Task: estimate the LDA (VWN) result for ordered In<sub>0.2</sub>Al<sub>0.8</sub>Sb<sub>0.2</sub>P<sub>0.8</sub> (Cm) (remark: doubtful: it includes the strain energy of another functional's geometry).
Answer: ΔH<sub>mix</sub> relative to InAl<sub>4</sub>Sb<sub>5</sub> (Cm) and InAl<sub>4</sub>P<sub>5</sub> (Cm) 34.40 meV per atom

Task: estimate the r2SCAN+SOC result for ordered In<sub>0.2</sub>Al<sub>0.8</sub>Sb<sub>0.8</sub>P<sub>0.2</sub> (Cm).
Answer: ΔH<sub>mix</sub> relative to InAl<sub>4</sub>Sb<sub>5</sub> (Cm) and InAl<sub>4</sub>P<sub>5</sub> (Cm) 28.11 meV per atom